## W2TiMoSe8 (space group Pmm2)
PET-MAD-S 1.6 (machine-learned potential) results
remark: doubtful: it includes the strain energy of another functional's geometry
mixing enthalpy with respect to Pmma WMoSe4 and Pmma WTiSe4: 0.257 meV atom⁻¹